DFT results

Q: What does r2SCAN give for a (11-20)-oriented surface of rhombohedral PtPdNi2 (R3m) (5.3 Å thick)?
A: The mean distance to the nearest neighbour is 2.488 Å, the distance between the film's outermost nuclei is 4.143 Å and the shortest distance between two atoms is 2.384 Å.

Q: What does HSE06 give for a (11-20)-oriented surface of rhombohedral Ba2AuO2Br (R-3m) (8.6 Å thick)?
A: The mean distance to the nearest neighbour is 2.361 Å, the distance between the film's outermost nuclei is 6.734 Å and the shortest distance between two atoms is 1.987 Å.

Q: What does r2SCAN give for a (100)-oriented surface of monoclinic VNiGe (P21/m) (10.9 Å thick)?
A: The mean distance to the nearest neighbour is 2.394 Å, the distance between the film's outermost nuclei is 10.11 Å and the shortest distance between two atoms is 2.312 Å.

Q: What does r2SCAN give for the (11-20) surface of θ-TaN (P-6m2) (8.8 Å film)?
A: The mean distance to the nearest neighbour is 2.155 Å, the distance between the film's outermost nuclei is 7.183 Å and the shortest distance between two atoms is 2.058 Å.

Task: estimate the r2SCAN+D3(BJ) result for a two-dimensional (2D) nanosheet of monoclinic ordered HfS0.5Se1.5 (P21/m) (1L nanosheet).
Answer: mean distance to the nearest neighbour 2.602 Å, height between the outermost atoms 3.270 Å, lattice constant a 3.733 Å and lattice constant b 12.90 Å

Q: What does r2SCAN give for a (001)-oriented surface of triclinic Au8ZnAl2 (P-1) (13.2 Å thick)?
A: The mean distance to the nearest neighbour is 2.582 Å, the distance between the film's outermost nuclei is 10.97 Å and the shortest distance between two atoms is 2.511 Å.

Task: estimate the r2SCAN result for a (100)-oriented surface of orthorhombic La2Rh2Pd (Immm) (9.1 Å thick).
Answer: mean distance to the nearest neighbour 2.690 Å, distance between the film's outermost nuclei 7.286 Å and shortest distance between two atoms 2.571 Å

Task: estimate the HSE06 result for a (001)-oriented surface of monoclinic VNbO4 (C2/m) (6.2 Å thick).
Answer: mean distance to the nearest neighbour 1.884 Å, distance between the film's outermost nuclei 4.644 Å and shortest distance between two atoms 1.782 Å

Q: What does r2SCAN give for a (11-20)-oriented surface of AlB2-type ScZn2 (8.6 Å thick)?
A: The mean distance to the nearest neighbour is 2.635 Å, the distance between the film's outermost nuclei is 6.530 Å and the shortest distance between two atoms is 2.457 Å.

Q: What does HSE06 give for a (100)-oriented surface of tetragonal Cu2CdSiS4 (I-42m) (5.4 Å thick)?
A: The mean distance to the nearest neighbour is 2.178 Å, the distance between the film's outermost nuclei is 5.266 Å and the shortest distance between two atoms is 2.053 Å.

Task: estimate the r2SCAN+rVV10 result for a sheet of V2CdCl6 (C2/m) (1 layer) (remark: not the ground state).
Answer: mean distance to the nearest neighbour 2.504 Å, height between the outermost atoms 2.864 Å, lattice constant a 3.672 Å and lattice constant b 19.21 Å

Task: estimate the PBEsol result for a (010)-oriented surface of orthorhombic Mn2Fe2Co (Fmmm) (5.9 Å thick) (remark: doubtful).
Answer: mean distance to the nearest neighbour 2.365 Å, distance between the film's outermost nuclei 4.103 Å and shortest distance between two atoms 2.314 Å

Q: What does HSE06 give for a (10-10)-oriented surface of trigonal Pb6STe5 (P-3m1) (7.8 Å thick)?
A: The mean distance to the nearest neighbour is 2.973 Å, the distance between the film's outermost nuclei is 7.170 Å and the shortest distance between two atoms is 2.743 Å.

Task: estimate the r2SCAN result for a (001)-oriented surface of tetragonal Ag2Cu3 (I4/mmm) (8.7 Å thick).
Answer: mean distance to the nearest neighbour 2.556 Å, distance between the film's outermost nuclei 6.557 Å and shortest distance between two atoms 2.472 Å

Q: What does r2SCAN give for the (010) surface of Y3Au2Zn3 (Cmcm) (10.3 Å film)?
A: The mean distance to the nearest neighbour is 2.740 Å, the distance between the film's outermost nuclei is 8.150 Å and the shortest distance between two atoms is 2.522 Å.

Q: What does PBEsol give for a (110)-oriented surface of tetragonal Co2CuAl2 (I4/mmm) (6.0 Å thick)?
A: The mean distance to the nearest neighbour is 2.402 Å, the distance between the film's outermost nuclei is 4.274 Å and the shortest distance between two atoms is 2.308 Å.

Task: estimate the HSE06 result for a (11-20)-oriented surface of rhombohedral InAl3P3Sb (R3m) (6.1 Å thick).
Answer: mean distance to the nearest neighbour 2.402 Å, distance between the film's outermost nuclei 4.929 Å and shortest distance between two atoms 2.314 Å

Q: What does r2SCAN give for the (100) surface of SrLa5Ag6 (Cmmm) (8.0 Å film)?
A: The mean distance to the nearest neighbour is 3.184 Å, the distance between the film's outermost nuclei is 6.014 Å and the shortest distance between two atoms is 3.088 Å.

Q: What does PBEsol give for a (100)-oriented surface of monoclinic Zn4Ga5Al2 (C2/m) (10.4 Å thick)?
A: The mean distance to the nearest neighbour is 2.629 Å, the distance between the film's outermost nuclei is 9.097 Å and the shortest distance between two atoms is 2.526 Å.

Task: estimate the r2SCAN result for a (100)-oriented surface of orthorhombic ScZr2Co (Pnma) (6.2 Å thick).
Answer: mean distance to the nearest neighbour 2.452 Å, distance between the film's outermost nuclei 4.938 Å and shortest distance between two atoms 2.369 Å

Task: estimate the r2SCAN result for a (010)-oriented surface of monoclinic PtPdIn (C2/m) (4.1 Å thick).
Answer: mean distance to the nearest neighbour 2.742 Å, distance between the film's outermost nuclei 2.370 Å and shortest distance between two atoms 2.729 Å

Q: What does PBEsol give for a (001)-oriented film of ZrAuAl2 (thickness: approx. 13 Å, indexing: ordered cell, substitution: In for outermost Al)?
A: The mean distance to the nearest neighbour is 2.687 Å, the height between the outermost atoms is 13.12 Å and the distance from a replaced site to the nearest atom of the rest of the film is 2.835 Å.

Task: estimate the r2SCAN result for the (010) surface of In2ZrTe3 (C2/m) (12.8 Å film).
Answer: mean distance to the nearest neighbour 2.947 Å, distance between the film's outermost nuclei 11.74 Å and shortest distance between two atoms 2.754 Å

Q: What does r2SCAN give for the (110) surface of Y5IrZn4 (P4/mmm) (4.9 Å film)?
A: The mean distance to the nearest neighbour is 2.890 Å, the distance between the film's outermost nuclei is 2.921 Å and the shortest distance between two atoms is 2.748 Å.